Crystal	Space group	Case	Theory	Remark	Result
diamond (carbon)	-	Be substitutional next to a lattice vacancy, charge -3, spin 1/2, about Cs symmetry, nucleus: C with 3 C at 1.51 to 1.53 Å and 1 Be at 1.78 Å, 2.96 Å from the atom with the most spin, mean of 2 alike	PBEsol on HSE06 geometries	not a gapped ground state in this method	¹³C isotropic hyperfine parameter a_iso 39.4 MHz; dipolar ¹³C hyperfine coupling constant T (A∥ = a_iso + 2T) 7.57 MHz; integrated spin magnetization in the atom's Voronoi volume 0.066 electrons
4H-SiC	P63mc	Cl on C's site next to P on C's site, 4H polytype, charge -1, spin 1/2, on the hexagonal site of C and the quasi-cubic site of C, about C1 symmetry, nucleus: C with 4 Si at 1.86 to 1.89 Å, 4.42 Å from the atom with the most spin	HSE06	probably depends on the cell's size	¹³C isotropic hyperfine parameter a_iso 24.2 MHz; dipolar ¹³C hyperfine coupling constant T (A∥ = a_iso + 2T) 0.82 MHz; integrated spin magnetization in the atom's Voronoi volume 0.011 electrons; PAW-sphere s spin population of the atom 0.003 electrons; net p-electron spin within the atom's projector augmented-wave sphere 0.004 electrons